Tricarbonyl(2,3-dimethylbutadiene)ruthenium adsorbed on a full inhibitor layer of acetylacetone (enol) (bound by Hacac → C5H7O2* + ½ H2; 2.7 per nm²) on bare Cu(111) (1.48 nm² cell, gas at 10 Pa) was studied in transition-state theory on rev-vdW-DF2//r²SCAN+rVV10 (remark: not checked against measurements; the inhibitors move aside, over an unknown barrier; with estimated vibrations), where its log10 of the equilibrium fractional coverage by the intact molecule at 250 °C, ignoring reactions equals -11.0.